First-principles data

We ran DD-RSH-CAM on Re on Si's site in beta-Si3N4 (P63/m) (remark: spin-orbit coupling matters here, and is left out; less sure for a partly filled d or f shell) and found that its transition level above valence band (+2/+1) is 1.19 eV, its transition level below conduction band (+2/+1) is 5.69 eV, its transition level above valence band (+1/0) is 2.76 eV, its transition level below conduction band (+1/0) is 4.12 eV, its transition level above valence band (0/-1) is 4.12 eV and its transition level below conduction band (0/-1) is 2.76 eV.